First-principles data

According to HSE06@PBE, the (001) surface of rutile GeO2 (space group P42/mnm) (7.2 Å film) has an ionization energy of 8.33 eV.
At the PET-OMat-S (machine-learned potential) level, Ge2 Ni1 Pd1 (space group Pmn2_1, orthorhombic) (remark: without LO-TO splitting) shows an ω_max(Γ) of 254 1/cm.
At the DFT-PBE level, Hf1 Mo2 S8 Zr1 (space group Pm, monoclinic) shows a calculated band gap of 0.00 eV.
According to PBE+D3(BJ), a freestanding sheet of Ag1 Bi1 P2 Se6 (space group R-3, rhombohedral) (1-layer slab) (remark: doubtful) has an electron affinity (EA) of 4.17 eV.